DFT results

rev-vdW-DF2 predicts that the reaction of adsorbed cyclo[C(CC)CHCHCCHCH] with adsorbed O to adsorbed cyclo[C(CC)CCHCCHCH] and OH on Ru(10-11) has a C-H separation at the saddle point for the dissociating bond of 1.59 Å, a dTS(H-O), forming bond of 1.21 Å, a rigid-slab imaginary frequency at the first-order saddle point, given as a positive number of 1463 cm⁻¹, a q_Bader(ads) at the TS of -2.00 e and a ZPE difference between transition state and initial state of -0.16 eV.
rev-vdW-DF2 gives the reaction cyclo[C(CCH)CHCHCHCHCH]* → cyclo[C(CCH)CCHCHCHCH]* + H* on Mo(110) precovered with 10.7 O per nm² (lateral cell area: 1.12 nm²) (remark: the layer has a lower arrangement that the search missed; the layer rearranges into a higher form than its reference, and a lower one may exist) a C-H separation at the saddle point for the dissociating bond of 1.73 Å, a rigid-slab imaginary frequency at the first-order saddle point, given as a positive number of 745 cm⁻¹, a q_Bader(ads) at the TS of -1.26 e and a ZPE difference between transition state and initial state of -0.16 eV.
rev-vdW-DF2 predicts that the elementary step CH3NHCCH2* + * → CH2CNHCH2* + H* on Rh(111) has a C-H separation at the saddle point for the dissociating bond of 1.51 Å, a rigid-slab imaginary frequency at the first-order saddle point, given as a positive number of 906 cm⁻¹, a q_Bader(ads) at the TS of -0.11 e and a ZPE difference between transition state and initial state of -0.22 eV.
rev-vdW-DF2 gives the reaction Ir(MeCp)(chd)* + O* → Ir(cyclo[C(CH2)CHCHCHCH])(chd)* + OH* on Ir(111) precovered with 7.4 O per nm² (1.61 nm² cell, chd: 1,3-cyclohexadiene) a C-H separation at the saddle point for the dissociating bond of 1.39 Å, a dTS(H-O), forming bond of 1.21 Å, a rigid-slab imaginary frequency at the first-order saddle point, given as a positive number of 1270 cm⁻¹, a q_Bader(ads) at the TS of 0.03 e and a ZPE difference between transition state and initial state of -0.14 eV.